Simulation summary

formula	symmetry	case	method	remark	vertical photoionization energy (electron release from charge -2) [eV]	vertical emission energy if radiative (hole capture at charge -2) [eV]
HfO2	Pca21	Ta substituting for Hf (Ta_Hf), net spin 2 μB at charge -1 and 1 μB at charge -2	r2SCAN meta-GGA	one charge is never the lowest (negative U); such energies were too low in their lab check	2.05	2.89